Relaxed structures from a DFT study of an ordered alloy with Zn on 1 of 16 Ge sites in Ge (Fd-3m); neutral Ge15Zn cell of symmetry F-43m, in tension along [111]

They can include metastable forms, forms that only their symmetry keeps from distorting, and reference structures, such as a clean host or a free molecule. Many lattices were held, and may come from another functional.

The crystal with its guest (Ge15Zn), relaxed in r2SCAN with its tensile strain held at 1% and its other strains free:
{"group": "R3m", "cell": {"a": 8.013, "c": 19.867}, "sites": [["Ge", "3a", 0, 0, 0.123], ["Ge", "3a", 0, 0, 0.5002], ["Ge", "3a", 0, 0, 0.6249], ["Ge", "9b", 0.0023, 0.5011, 0.9997], ["Ge", "9b", 0.005, 0.5025, 0.625], ["Ge", "9b", 0.1671, 0.3341, 0.4581], ["Ge", "9b", 0.168, 0.3361, 0.8341], ["Zn", "3a", 0, 0, 0.001]]}

The crystal with its guest (Ge15Zn), relaxed in r2SCAN with its tensile strain held at 2.5% and its other strains free:
{"group": "R3m", "cell": {"a": 7.985, "c": 20.162}, "sites": [["Ge", "3a", 0, 0, 0.3755], ["Ge", "3a", 0, 0, 0.4996], ["Ge", "3a", 0, 0, 0.8772], ["Ge", "9b", 0.001, 0.5005, 0.8755], ["Ge", "9b", 0.0033, 0.5016, 0.4989], ["Ge", "9b", 0.1677, 0.3354, 0.3331], ["Ge", "9b", 0.1694, 0.3388, 0.7092], ["Zn", "3a", 0, 0, 0.9974]]}

The crystal with its guest (Ge15Zn), relaxed in r2SCAN with its tensile strain held at 5% and its other strains free:
{"group": "R3m", "cell": {"a": 7.943, "c": 20.654}, "sites": [["Ge", "3a", 0, 0, 0.1222], ["Ge", "3a", 0, 0, 0.5007], ["Ge", "3a", 0, 0, 0.6238], ["Ge", "9b", 0.0016, 0.5008, 0.001], ["Ge", "9b", 0.0057, 0.5028, 0.6227], ["Ge", "9b", 0.1673, 0.3346, 0.4575], ["Ge", "9b", 0.1688, 0.3376, 0.8349], ["Zn", "3a", 0, 0, 0.005]]}

The crystal with its guest (Ge15Zn), relaxed in r2SCAN with its tensile strain held at 7.5% and its other strains free:
{"group": "R3m", "cell": {"a": 7.91, "c": 21.145}, "sites": [["Ge", "3a", 0, 0, 0.122], ["Ge", "3a", 0, 0, 0.501], ["Ge", "3a", 0, 0, 0.6234], ["Ge", "9b", 0.0013, 0.5006, 0.0015], ["Ge", "9b", 0.0058, 0.5029, 0.6217], ["Ge", "9b", 0.1674, 0.3348, 0.4573], ["Ge", "9b", 0.1691, 0.3382, 0.8351], ["Zn", "3a", 0, 0, 0.0068]]}

The crystal with its guest (Ge15Zn), relaxed in r2SCAN with its tensile strain held at 10% and its other strains free:
{"group": "R3m", "cell": {"a": 7.884, "c": 21.637}, "sites": [["Ge", "3a", 0, 0, 0.1221], ["Ge", "3a", 0, 0, 0.501], ["Ge", "3a", 0, 0, 0.623], ["Ge", "9b", 0.0009, 0.5005, 0.0017], ["Ge", "9b", 0.0059, 0.5029, 0.6209], ["Ge", "9b", 0.1674, 0.3348, 0.4572], ["Ge", "9b", 0.1692, 0.3383, 0.8353], ["Zn", "3a", 0, 0, 0.0082]]}

The crystal with its guest (Ge15Zn), relaxed in r2SCAN with its tensile strain held at 12.5% and its other strains free:
{"group": "R3m", "cell": {"a": 7.864, "c": 22.129}, "sites": [["Ge", "3a", 0, 0, 0.1223], ["Ge", "3a", 0, 0, 0.5011], ["Ge", "3a", 0, 0, 0.623], ["Ge", "9b", 0.0012, 0.5006, 0.0016], ["Ge", "9b", 0.0069, 0.5034, 0.6206], ["Ge", "9b", 0.1675, 0.335, 0.4571], ["Ge", "9b", 0.1691, 0.3382, 0.8355], ["Zn", "3a", 0, 0, 0.0094]]}

The crystal with its guest (Ge15Zn), relaxed in r2SCAN with its tensile strain held at 15% and its other strains free:
{"group": "R3m", "cell": {"a": 7.85, "c": 22.621}, "sites": [["Ge", "3a", 0, 0, 0.3768], ["Ge", "3a", 0, 0, 0.4988], ["Ge", "3a", 0, 0, 0.8777], ["Ge", "9b", 0.0014, 0.5007, 0.876], ["Ge", "9b", 0.0047, 0.5024, 0.4979], ["Ge", "9b", 0.1673, 0.3346, 0.332], ["Ge", "9b", 0.1706, 0.3412, 0.7131], ["Zn", "3a", 0, 0, 0.9897]]}

The crystal with its guest (Ge15Zn), relaxed in r2SCAN with its tensile strain held at 17.5% and its other strains free:
{"group": "R3m", "cell": {"a": 7.835, "c": 23.112}, "sites": [["Ge", "3a", 0, 0, 0.1222], ["Ge", "3a", 0, 0, 0.501], ["Ge", "3a", 0, 0, 0.6233], ["Ge", "9b", 0.0013, 0.5006, 0.001], ["Ge", "9b", 0.0077, 0.5038, 0.62], ["Ge", "9b", 0.1677, 0.3354, 0.4577], ["Ge", "9b", 0.1691, 0.3383, 0.8356], ["Zn", "3a", 0, 0, 0.0107]]}

The crystal with its guest (Ge15Zn), relaxed in r2SCAN with its tensile strain held at 22.5% and its other strains free:
{"group": "R3m", "cell": {"a": 7.788, "c": 24.096}, "sites": [["Ge", "3a", 0, 0, 0.1226], ["Ge", "3a", 0, 0, 0.501], ["Ge", "3a", 0, 0, 0.6233], ["Ge", "9b", 0.003, 0.5015, 0.6193], ["Ge", "9b", 0.1668, 0.3337, 0.3331], ["Ge", "9b", 0.1677, 0.3354, 0.459], ["Ge", "9b", 0.1692, 0.3383, 0.8356], ["Zn", "3a", 0, 0, 0.0121]]}

The crystal with its guest (Ge15Zn), relaxed in r2SCAN with its tensile strain held at 20% and its other strains free:
{"group": "R3m", "cell": {"a": 7.817, "c": 23.604}, "sites": [["Ge", "3a", 0, 0, 0.3767], ["Ge", "3a", 0, 0, 0.4991], ["Ge", "3a", 0, 0, 0.8775], ["Ge", "9b", 0.0021, 0.501, 0.875], ["Ge", "9b", 0.005, 0.5025, 0.4979], ["Ge", "9b", 0.167, 0.3339, 0.3329], ["Ge", "9b", 0.1693, 0.3385, 0.7137], ["Zn", "3a", 0, 0, 0.9884]]}

The crystal with its guest (Ge15Zn), relaxed in PBEsol with its tensile strain held at 1% and its other strains free:
{"group": "R3m", "cell": {"a": 8.003, "c": 19.836}, "sites": [["Ge", "3a", 0, 0, 0.375], ["Ge", "3a", 0, 0, 0.4999], ["Ge", "3a", 0, 0, 0.8772], ["Ge", "9b", 0.001, 0.5005, 0.8753], ["Ge", "9b", 0.0029, 0.5014, 0.4991], ["Ge", "9b", 0.168, 0.336, 0.3337], ["Ge", "9b", 0.1699, 0.3398, 0.7082], ["Zn", "3a", 0, 0, 0.9988]]}

The crystal with its guest (Ge15Zn), relaxed in PBEsol with its tensile strain held at 2.5% and its other strains free:
{"group": "R3m", "cell": {"a": 7.974, "c": 20.131}, "sites": [["Ge", "3a", 0, 0, 0.1226], ["Ge", "3a", 0, 0, 0.5004], ["Ge", "3a", 0, 0, 0.6245], ["Ge", "9b", 0.0025, 0.5012, 0.0001], ["Ge", "9b", 0.007, 0.5035, 0.6243], ["Ge", "9b", 0.1672, 0.3345, 0.4576], ["Ge", "9b", 0.1683, 0.3366, 0.8345], ["Zn", "3a", 0, 0, 0.0029]]}

The crystal with its guest (Ge15Zn), relaxed in PBEsol with its tensile strain held at 5% and its other strains free:
{"group": "R3m", "cell": {"a": 7.931, "c": 20.622}, "sites": [["Ge", "3a", 0, 0, 0.122], ["Ge", "3a", 0, 0, 0.5008], ["Ge", "3a", 0, 0, 0.6238], ["Ge", "9b", 0.0021, 0.501, 0.0009], ["Ge", "9b", 0.0074, 0.5037, 0.6228], ["Ge", "9b", 0.1674, 0.3347, 0.4573], ["Ge", "9b", 0.1688, 0.3375, 0.835], ["Zn", "3a", 0, 0, 0.005]]}

The crystal with its guest (Ge15Zn), relaxed in PBEsol with its tensile strain held at 7.5% and its other strains free:
{"group": "R3m", "cell": {"a": 7.879, "c": 21.113}, "sites": [["Ge", "3a", 0, 0, 0.1218], ["Ge", "3a", 0, 0, 0.5012], ["Ge", "3a", 0, 0, 0.6232], ["Ge", "9b", 0.0019, 0.5009, 0.0015], ["Ge", "9b", 0.0082, 0.5041, 0.6217], ["Ge", "9b", 0.1675, 0.3349, 0.4569], ["Ge", "9b", 0.169, 0.338, 0.8354], ["Zn", "3a", 0, 0, 0.0071]]}

The crystal with its guest (Ge15Zn), relaxed in PBEsol with its tensile strain held at 10% and its other strains free:
{"group": "R3m", "cell": {"a": 7.851, "c": 21.604}, "sites": [["Ge", "3a", 0, 0, 0.377], ["Ge", "3a", 0, 0, 0.4985], ["Ge", "3a", 0, 0, 0.8781], ["Ge", "9b", 0.0017, 0.5009, 0.8768], ["Ge", "9b", 0.0047, 0.5023, 0.4976], ["Ge", "9b", 0.1677, 0.3354, 0.3317], ["Ge", "9b", 0.1714, 0.3428, 0.7123], ["Zn", "3a", 0, 0, 0.9913]]}

The crystal with its guest (Ge15Zn), relaxed in PBEsol with its tensile strain held at 12.5% and its other strains free:
{"group": "R3m", "cell": {"a": 7.823, "c": 22.095}, "sites": [["Ge", "3a", 0, 0, 0.1219], ["Ge", "3a", 0, 0, 0.5017], ["Ge", "3a", 0, 0, 0.6229], ["Ge", "9b", 0.0024, 0.5012, 0.0016], ["Ge", "9b", 0.011, 0.5055, 0.6205], ["Ge", "9b", 0.1676, 0.3352, 0.4563], ["Ge", "9b", 0.1689, 0.3379, 0.836], ["Zn", "3a", 0, 0, 0.0101]]}

The crystal with its guest (Ge15Zn), relaxed in PBEsol with its tensile strain held at 15% and its other strains free:
{"group": "R3m", "cell": {"a": 7.796, "c": 22.586}, "sites": [["Ge", "3a", 0, 0, 0.1224], ["Ge", "3a", 0, 0, 0.5018], ["Ge", "3a", 0, 0, 0.623], ["Ge", "9b", 0.0032, 0.5016, 0.0012], ["Ge", "9b", 0.0131, 0.5065, 0.6203], ["Ge", "9b", 0.1678, 0.3355, 0.4559], ["Ge", "9b", 0.1687, 0.3374, 0.8364], ["Zn", "3a", 0, 0, 0.0115]]}

The crystal with its guest (Ge15Zn), relaxed in PBEsol with its tensile strain held at 17.5% and its other strains free:
{"group": "R3m", "cell": {"a": 7.78, "c": 23.077}, "sites": [["Ge", "3a", 0, 0, 0.3769], ["Ge", "3a", 0, 0, 0.498], ["Ge", "3a", 0, 0, 0.8774], ["Ge", "9b", 0.0022, 0.5011, 0.8773], ["Ge", "9b", 0.0036, 0.5018, 0.4969], ["Ge", "9b", 0.1683, 0.3366, 0.3323], ["Ge", "9b", 0.1734, 0.3468, 0.7134], ["Zn", "3a", 0, 0, 0.9876]]}

The crystal with its guest (Ge15Zn), relaxed in PBEsol with its tensile strain held at 22.5% and its other strains free:
{"group": "R3m", "cell": {"a": 7.72, "c": 24.059}, "sites": [["Ge", "3a", 0, 0, 0.1223], ["Ge", "3a", 0, 0, 0.5023], ["Ge", "3a", 0, 0, 0.6229], ["Ge", "9b", 0.0007, 0.5004, 0.0007], ["Ge", "9b", 0.0067, 0.5034, 0.6187], ["Ge", "9b", 0.1677, 0.3354, 0.4574], ["Ge", "9b", 0.1687, 0.3374, 0.8364], ["Zn", "3a", 0, 0, 0.013]]}

The crystal with its guest (Ge15Zn), relaxed in PBEsol with its tensile strain held at 20% and its other strains free:
{"group": "R3m", "cell": {"a": 7.749, "c": 23.568}, "sites": [["Ge", "3a", 0, 0, 0.3771], ["Ge", "3a", 0, 0, 0.4981], ["Ge", "3a", 0, 0, 0.8776], ["Ge", "9b", 0.0023, 0.5012, 0.8768], ["Ge", "9b", 0.0039, 0.5019, 0.497], ["Ge", "9b", 0.1674, 0.3349, 0.3321], ["Ge", "9b", 0.1713, 0.3426, 0.714], ["Zn", "3a", 0, 0, 0.9874]]}

The crystal with its guest (Ge15Zn), relaxed in PBEsol with its tensile strain held at 25% and its other strains free:
{"group": "R3m", "cell": {"a": 7.683, "c": 24.55}, "sites": [["Ge", "3a", 0, 0, 0.1219], ["Ge", "3a", 0, 0, 0.5034], ["Ge", "3a", 0, 0, 0.6231], ["Ge", "9b", 0.0013, 0.5007, 0.9992], ["Ge", "9b", 0.0061, 0.503, 0.6181], ["Ge", "9b", 0.1677, 0.3354, 0.4583], ["Ge", "9b", 0.169, 0.338, 0.8371], ["Zn", "3a", 0, 0, 0.0132]]}

The crystal with its guest (Ge15Zn), relaxed in PBEsol with its tensile strain held at 18.75% and its other strains free:
{"group": "R3m", "cell": {"a": 7.761, "c": 23.322}, "sites": [["Ge", "3a", 0, 0, 0.1225], ["Ge", "3a", 0, 0, 0.502], ["Ge", "3a", 0, 0, 0.623], ["Ge", "9b", 0.0027, 0.5013, 0.0011], ["Ge", "9b", 0.012, 0.506, 0.6197], ["Ge", "9b", 0.1679, 0.3357, 0.4562], ["Ge", "9b", 0.1685, 0.337, 0.8364], ["Zn", "3a", 0, 0, 0.0126]]}

The crystal with its guest (Ge15Zn), relaxed in RPBE with its tensile strain held at 1% and its other strains free:
{"group": "R3m", "cell": {"a": 8.219, "c": 20.359}, "sites": [["Ge", "3a", 0, 0, 0.3751], ["Ge", "3a", 0, 0, 0.4999], ["Ge", "3a", 0, 0, 0.8766], ["Ge", "9b", 0.0008, 0.5004, 0.8753], ["Ge", "9b", 0.0027, 0.5013, 0.4992], ["Ge", "9b", 0.1678, 0.3356, 0.3336], ["Ge", "9b", 0.1688, 0.3376, 0.7084], ["Zn", "3a", 0, 0, 0.999]]}

The crystal with its guest (Ge15Zn), relaxed in RPBE with its tensile strain held at 2.5% and its other strains free:
{"group": "R3m", "cell": {"a": 8.187, "c": 20.661}, "sites": [["Ge", "3a", 0, 0, 0.1231], ["Ge", "3a", 0, 0, 0.5004], ["Ge", "3a", 0, 0, 0.6245], ["Ge", "9b", 0.002, 0.501, 0.0002], ["Ge", "9b", 0.0045, 0.5023, 0.6241], ["Ge", "9b", 0.1671, 0.3343, 0.4579], ["Ge", "9b", 0.1683, 0.3366, 0.8344], ["Zn", "3a", 0, 0, 0.0026]]}

The crystal with its guest (Ge15Zn), relaxed in RPBE with its tensile strain held at 5% and its other strains free:
{"group": "R3m", "cell": {"a": 8.155, "c": 21.165}, "sites": [["Ge", "3a", 0, 0, 0.1228], ["Ge", "3a", 0, 0, 0.5006], ["Ge", "3a", 0, 0, 0.6239], ["Ge", "9b", 0.0015, 0.5008, 0.0008], ["Ge", "9b", 0.0049, 0.5024, 0.6228], ["Ge", "9b", 0.1673, 0.3346, 0.4576], ["Ge", "9b", 0.1687, 0.3373, 0.8347], ["Zn", "3a", 0, 0, 0.005]]}

The crystal with its guest (Ge15Zn), relaxed in RPBE with its tensile strain held at 7.5% and its other strains free:
{"group": "R3m", "cell": {"a": 8.113, "c": 21.669}, "sites": [["Ge", "3a", 0, 0, 0.1225], ["Ge", "3a", 0, 0, 0.5008], ["Ge", "3a", 0, 0, 0.6235], ["Ge", "9b", 0.001, 0.5005, 0.0013], ["Ge", "9b", 0.0047, 0.5024, 0.6217], ["Ge", "9b", 0.1674, 0.3348, 0.4575], ["Ge", "9b", 0.169, 0.3381, 0.8349], ["Zn", "3a", 0, 0, 0.0069]]}

The crystal with its guest (Ge15Zn), relaxed in RPBE with its tensile strain held at 10% and its other strains free:
{"group": "R3m", "cell": {"a": 8.095, "c": 22.173}, "sites": [["Ge", "3a", 0, 0, 0.3769], ["Ge", "3a", 0, 0, 0.4992], ["Ge", "3a", 0, 0, 0.8773], ["Ge", "9b", 0.0016, 0.5008, 0.876], ["Ge", "9b", 0.0049, 0.5024, 0.4982], ["Ge", "9b", 0.1671, 0.3342, 0.3319], ["Ge", "9b", 0.1692, 0.3385, 0.7123], ["Zn", "3a", 0, 0, 0.9915]]}

The crystal with its guest (Ge15Zn), relaxed in RPBE with its tensile strain held at 12.5% and its other strains free:
{"group": "R3m", "cell": {"a": 8.069, "c": 22.677}, "sites": [["Ge", "3a", 0, 0, 0.3772], ["Ge", "3a", 0, 0, 0.4992], ["Ge", "3a", 0, 0, 0.877], ["Ge", "9b", 0.0019, 0.501, 0.8761], ["Ge", "9b", 0.0049, 0.5024, 0.498], ["Ge", "9b", 0.167, 0.3341, 0.3318], ["Ge", "9b", 0.1694, 0.3389, 0.7129], ["Zn", "3a", 0, 0, 0.99]]}

The crystal with its guest (Ge15Zn), relaxed in RPBE with its tensile strain held at 15% and its other strains free:
{"group": "R3m", "cell": {"a": 8.045, "c": 23.181}, "sites": [["Ge", "3a", 0, 0, 0.3771], ["Ge", "3a", 0, 0, 0.4991], ["Ge", "3a", 0, 0, 0.8768], ["Ge", "9b", 0.0022, 0.5011, 0.8761], ["Ge", "9b", 0.0047, 0.5024, 0.4979], ["Ge", "9b", 0.167, 0.334, 0.332], ["Ge", "9b", 0.1695, 0.3391, 0.7133], ["Zn", "3a", 0, 0, 0.9889]]}

The crystal with its guest (Ge15Zn), relaxed in RPBE with its tensile strain held at 20% and its other strains free:
{"group": "R3m", "cell": {"a": 8.017, "c": 24.189}, "sites": [["Ge", "3a", 0, 0, 0.1231], ["Ge", "3a", 0, 0, 0.5008], ["Ge", "3a", 0, 0, 0.6232], ["Ge", "9b", 0, 0.5, 0.6193], ["Ge", "9b", 0.1672, 0.3344, 0.3338], ["Ge", "9b", 0.1677, 0.3354, 0.4585], ["Ge", "9b", 0.1691, 0.3382, 0.8353], ["Zn", "3a", 0, 0, 0.0122]]}

The crystal with its guest (Ge15Zn), relaxed in RPBE with its tensile strain held at 17.5% and its other strains free:
{"group": "R3m", "cell": {"a": 8.034, "c": 23.685}, "sites": [["Ge", "3a", 0, 0, 0.3769], ["Ge", "3a", 0, 0, 0.4993], ["Ge", "3a", 0, 0, 0.8769], ["Ge", "9b", 0.0022, 0.5011, 0.8755], ["Ge", "9b", 0.0049, 0.5024, 0.4981], ["Ge", "9b", 0.1667, 0.3334, 0.3324], ["Ge", "9b", 0.1684, 0.3369, 0.7137], ["Zn", "3a", 0, 0, 0.9883]]}

The crystal with its guest (Ge15Zn), relaxed in RPBE with its tensile strain held at 22.5% and its other strains free:
{"group": "R3m", "cell": {"a": 7.998, "c": 24.693}, "sites": [["Ge", "3a", 0, 0, 0.1229], ["Ge", "3a", 0, 0, 0.5009], ["Ge", "3a", 0, 0, 0.6232], ["Ge", "9b", 0.1676, 0.3352, 0.3328], ["Ge", "9b", 0.1678, 0.3355, 0.4601], ["Ge", "9b", 0.1696, 0.3392, 0.9523], ["Ge", "9b", 0.1697, 0.3393, 0.8354], ["Zn", "3a", 0, 0, 0.0115]]}
